Formula & Symmetry & Case & Functional & Remark & Result \\
\hline
m-ZrO$_{2}$ & - & Ir at the Zr position, total spin moment of 0 μB in the -1 charge state and 1 μB in the -2 charge state & HISS & a lower electronic state was found; one charge is never the lowest (negative U); such values missed their lab check & vertical photoionisation energy for electron release from charge state -2 4.10 eV \\
beta-Si$_{3}$N$_{4}$ & - & B at the Si position adjacent to a N vacancy, 3-coordinate N site, mean N–Si bond length 1.73 Å, spin-only moments 1 μB (charge -1) and 0 μB (charge -2) & r²SCAN & one charge is never the lowest (negative U); the pair isn't bound at some charges; such energies were too low in their lab check & vertical photoionisation energy for electron release from charge state -2 2.92 eV; vertical transition energy for radiative hole capture, initial charge state -2 2.07 eV \\
HfZrO$_{4}$ & Pc, No. 7 & O vacancy adjacent to H in an interstitial position, O site, 1 Hf + 2 Zr neighbours at a mean 2.11 Å, net moment 0 μB at charge -1 and 1 μB at charge -2, metastable form at charge -1 & HISS & such values missed their lab check & vertical photoionisation energy for electron release from charge state -2 1.76 eV \\
monoclinic HfO$_{2}$ & - & Ti at the Hf position adjacent to N in an interstitial position, overall spin moment 0 μB when the defect charge is -1, 1 μB when it is -2, metastable arrangement when it is -2 & r²SCAN & one charge is never the lowest (negative U); such energies were too low in their lab check & vertical photoionisation energy for electron release from charge state -2 1.86 eV \\
α-Al2O3 & R-3c & interstitial Al, net spin 1 μB at charge 0 and 0 μB at charge -1, in a metastable form at charge 0 & HISS & such values missed their lab check & vertical photoionisation energy for electron release from charge state -1 3.08 eV; vertical transition energy for radiative hole capture, initial charge state -1 6.37 eV \\
tetragonal SrTiO$_{3}$ & - & Os at the Ti position, total spin moment of 1 μB in the -1 charge state and 0 μB in the -2 charge state & DD-r2SCAN & depends on the cell's size; may include a distortion of the host itself; such values missed their lab check & vertical photoionisation energy for electron release from charge state -2 1.01 eV; vertical transition energy for radiative hole capture, initial charge state -2 2.74 eV \\
4H-SiC & - & Sc at the Si position adjacent to a native C interstitial, Si(k) site, total magnetization 0 μ_B (q = -1) and 1 μ_B (q = -2) & r²SCAN & such energies were too low in their lab check & vertical photoionisation energy for electron release from charge state -2 0.72 eV; vertical transition energy for radiative hole capture, initial charge state -2 1.88 eV \\
bixbyite In$_{2}$O$_{3}$ & Ia$\bar{3}$, No. 206 & Mg at the In position adjacent to an O vacancy, In site with 6 O ligands, mean bond length 2.19 Å, net spin moment 1 μB when the charge is +2 and 0 μB when it is +1, metastable geometry at charge +1 & HSE06 & the host also self-traps holes; such energies were too low in their lab check & Franck-Condon photoionization energy for hole release from charge +2 1.59 eV \\
wurtzite AlN & P6$_{3}$mc, No. 186 & Cl at the N position, total spin moment of 0 μB in the 0 charge state and 1 μB in the -1 charge state & r²SCAN & such energies were too low in their lab check & vertical photoionisation energy for electron release from charge state -1 0.96 eV; vertical transition energy for radiative hole capture, initial charge state -1 3.95 eV \\
wurtzite ZnO & P63mc & Os on Zn's site, net spin 2 μB at charge +2 and 3 μB at charge +1, in a metastable form at charge +2 & DD-r2SCAN & a lower electronic state was found; the spin is unsure; such values missed their lab check & vertical photoionisation energy for electron release from charge state +1 2.18 eV; vertical transition energy for radiative hole capture, initial charge state +1 1.17 eV \\
rutile (TiO$_{2}$) & - & W at the Ti position, total spin moment of 1 μB in the +1 charge state and 2 μB in the 0 charge state & HISS & depends on the cell's size; such values missed their lab check & vertical photoionisation energy for electron release from charge state 0 1.90 eV \\
hexagonal La$_{2}$O$_{3}$ & - & F at the O position, 6-coordinate O site, mean O–La bond length 2.73 Å, spin-only moments 0 μB (charge +1) and 1 μB (charge 0) & DD-r2SCAN & such values missed their lab check & vertical photoionisation energy for electron release from charge state 0 1.58 eV \\